Simulation summary

compound & symmetry & method & bulk modulus [GPa] \\
\hline
Co3Ru2Si10 & R-3m, rhombohedral & PET-OMat-S (machine-learned potential) & 155 \\
PNbS4 & I-4, tetragonal & MACE-MPA-0 (machine-learned potential) & 7 \\